Calculated properties

At the rev-vdW-DF2 level, TiBr4 on Al3Ti(110) with Al termination and an Ti precoverage of 17.9 per nm² (A = 1.4 nm²) (remark: the surface itself rearranges; the program warned about an electronic state; the layer rearranges into a lower form than its reference; a pose with a barely broken bond is lower; an adsorbed state may be short-lived; it may split as it lands) shows a shortest bond from adsorbate Ti to surface Ti of 2.44 angstrom, a shortest Br-Ti distance (adsorbate Br, surface Ti) of 2.60 angstrom and a d_max(Ti-Br) within the adsorbate of 2.92 angstrom.